[HSE06] O-deficient site (V_O) with added N close to the a-HfO2/a-In3GaZn2O8 interface, 2.9 Å into the amorphous In3GaZn2O8 from interface 1 (remark: one site in one model; the glass itself may hold the carrier; includes a wider rearrangement of the stack; this method missed its lab check): +3/+2 CTL referenced to the VBM of amorphous In3GaZn2O8 = 1.32 eV
[HISS] H_i point defect near the interface of a-Al2O3 on a-In3GaZn2O8, 0.2 Å into the amorphous Al2O3 from interface 2, bonded to 1 O at charge +1, bonded to 1 Ga at charge -1 (remark: one site in one model; a metastable level in HSE06; the H stays a proton, with its electrons on the stack's own atoms; the same calculation in HSE06 missed its lab check): 0/-1 CTL referenced to the VBM of amorphous In3GaZn2O8 = 2.69 eV